First-principles data

alpha-quartz SiO<sub>2</sub>, O monovacancy complexed with Mg substituting for Si, charge +1, spin 1/2, about C1 symmetry, nucleus: O with 1 Si at 1.57 Å and 1 Mg at 1.80 Å, 2.82 Å from the atom with the most spin / PBEsol on HSE06 geometries (remark: HSE06, which gave the structure, may spread the hole too far) / ¹⁷O Fermi contact term -11.4 MHz / ¹⁷O dipolar hyperfine coupling T (A∥ = a<sub>iso</sub> + 2T) -21.2 MHz / C<sub>Q</sub>(¹⁷O) -1.91 MHz / local spin population from Voronoi analysis 0.145 electrons
monoclinic HfO<sub>2</sub>, Au in an interstitial position, charge 0, spin 1/2, about C1 symmetry, nucleus: O with 3 Hf at 2.03 to 2.16 Å, 2.71 Å from the atom with the most spin / hybrid DFT (HSE06) (remark: this charge is never the stable one) / ¹⁷O Fermi contact term -15.5 MHz / ¹⁷O dipolar hyperfine coupling T (A∥ = a<sub>iso</sub> + 2T) -8.48 MHz / C<sub>Q</sub>(¹⁷O) -0.86 MHz / quadrupole asymmetry parameter 0.78 / local spin population from Voronoi analysis 0.059 electrons / integrated s spin density inside the atomic PAW sphere 0.002 electrons
HfZrO4 (Pc), Si on Hf's site, polar orthorhombic phase, Hf and Zr in alternate (001) planes, charge +1, spin 1/2, about C1 symmetry, nucleus: O with 2 Hf at 2.08 to 2.16 Å, 1 Zr at 2.21 Å and 1 O at 2.31 Å, 2.31 Å from the atom with the most spin / r2SCAN on HSE06 geometries (remark: in a test radical the isotropic part was over 25% off the all-electron value) / ¹⁷O Fermi contact term -60.1 MHz / ¹⁷O dipolar hyperfine coupling T (A∥ = a<sub>iso</sub> + 2T) -46.2 MHz
theta-Al2O3 (C2/m), F on O's site, charge 0, spin 1/2, on the O site with 3 Al at a mean 1.79 Å, about Cs symmetry, nucleus: O with 3 Al at 1.75 to 1.87 Å, 1.75 Å from the atom with the most spin, mean of 2 alike / hybrid DFT (HSE06) (remark: this charge is never the stable one) / ¹⁷O Fermi contact term -69.0 MHz / ¹⁷O dipolar hyperfine coupling T (A∥ = a<sub>iso</sub> + 2T) -6.31 MHz / C<sub>Q</sub>(¹⁷O) 2.69 MHz / quadrupole asymmetry parameter 0.06 / local spin population from Voronoi analysis 0.051 electrons / integrated s spin density inside the atomic PAW sphere 0.008 electrons